{"compound": "rock-salt NbC", "space_group": "Fm-3m", "method": "PBE+SOC", "density of states at the Fermi level [states/eV per atom]": 0.348, "mean Fermi velocity [10⁵ m/s]": 8.270}
{"compound": "AgAl", "space_group": "Pmmn", "system": "+1.2% biaxial strain in the (010) plane", "method": "DFT (PBE)", "density of states at the Fermi level [states/eV per atom]": 0.243, "energy relative to the unstrained cell [meV/atom]": 1.315, "mean in-plane stress, positive in tension [GPa]": 0.963}
{"compound": "AuSbSe₂", "space_group": "C2/m, monoclinic", "method": "DFT (PBE)", "density of states at the Fermi level [states/eV per atom]": 0.250}
{"compound": "Fe₂Co₃Ni", "space_group": "Cm, monoclinic", "system": "biaxially strained by +2.25% in the (100) plane, cell otherwise fixed", "method": "DFT (PBE)", "density of states at the Fermi level [states/eV per atom]": 0.941, "spin polarisation near the Fermi level [%]": -66.85, "largest spin moment on one atom [μB]": 2.695, "mean in-plane stress, positive in tension [GPa]": 9.016}
{"compound": "TiGe₂", "space_group": "P6/mmm, hexagonal", "method": "r2SCAN meta-GGA", "remark": "doubtful", "density of states at the Fermi level [states/eV per atom]": 0.536}
{"compound": "Bi₂SbSe₃", "space_group": "P3̄m1, trigonal", "method": "DFT-LDA", "remark": "doubtful", "density of states at the Fermi level [states/eV per atom]": 0.480}
{"compound": "cubic TaN", "method": "DFT-LDA", "density of states at the Fermi level [states/eV per atom]": 0.348, "mean Fermi velocity [10⁵ m/s]": 10.77}
{"compound": "In₂AlTe₂S₂", "space_group": "P3m1, trigonal", "system": "at a pressure of 1.5 GPa", "method": "PBE+D3(BJ)", "density of states at the Fermi level [states/eV per atom]": 0.437}
{"compound": "Sr₂HfNbO₆", "space_group": "P4/mmm, tetragonal", "method": "DFT (PBE)", "density of states at the Fermi level [states/eV per atom]": 0.237}
{"compound": "Mn₂FeCo", "space_group": "P4/mmm, tetragonal", "system": "uniaxial [001] strain of +2%", "method": "revPBE", "density of states at the Fermi level [states/eV per atom]": 0.829, "mean Fermi velocity [10⁵ m/s]": 2.490, "spin polarisation near the Fermi level [%]": 80.55, "largest spin moment on one atom [μB]": 2.665, "energy relative to the unstrained cell [meV/atom]": 2.091, "uniaxial stress, positive in tension [GPa]": 2.643}
{"compound": "TaRuC2", "space_group": "P-6m2", "system": "at 3 GPa", "method": "RPBE", "density of states at the Fermi level [states/eV per atom]": 0.678, "mean Fermi velocity [10⁵ m/s]": 2.336}
{"compound": "Si₄Ge₃C", "space_group": "P4̄3m, cubic", "method": "GFN1-xTB (tight binding)", "density of states at the Fermi level [states/eV per atom]": 0.103}